Formula, System, Functional, Remark, "Overall energy barrier, desorption included (largest energy rise from any state to any later state) [eV]"
hydroxylated α-cristobalite SiO2(101) with 4.9 single silanols per nm², "etch step (*O)3SiF + HF(g) + NH3(g) → (*O)2SiF2 + *OH + NH3(g) (HF breaking the Si-O back bond, with NH3 as the proton's relay), cell area 1.63 nm²", ωB97M-V//r2SCAN+rVV10, r2SCAN+rVV10 missed its lab check on barriers; a better way to the gas may need less, 1.56